Calculated properties

According to DD-PBE0 on HSE06 geometries, the tin–vacancy pair (Sn_Si–Vac_Si) in Si (elemental silicon) (charge 0, spin 1, about D3d symmetry, nucleus: Si with 3 Si at 2.35 to 2.40 Å and 1 Sn at 2.86 Å, with the most spin, mean of 6 alike) (remark: the ground state is unsure; the isotropic part lacks core polarization) has a ²⁹Si isotropic hyperfine coupling constant of -63.5 MHz and an A_dip(²⁹Si) (A∥ = A_iso + 2A_dip) of -10.0 MHz.